DFT results

r²SCAN+rVV10 run on As49Te30Se21 glass (remark: a learned potential made the glass) finished: density = 4.960 g/cm3, Young modulus = 18.292 GPa, average atomic coordination = 2.517, mean bond length = 2.550 angstrom, energy of formation = 0.068 eV per atom
r²SCAN+rVV10 run on 33.3Bi2O3–48PbO–18.7ZrO2 glass (mol%) (remark: a learned potential made the glass; the cells have voids; this method failed its lab check; its conductivities tend to be low) finished: Allen-Feldman thermal conductivity at 600 K = 0.457 W/(m K)
r²SCAN run on glassy Mo54B40W6 (remark: a learned potential made the glass) finished: density = 9.31 g/cm3
r²SCAN+rVV10 run on C38H24B20N18 glass (3.118 g/cc) (remark: a learned potential made the glass; the glass is under strong stress) finished: high-frequency dielectric constant ε∞ = 7.59, static relative permittivity = 10.0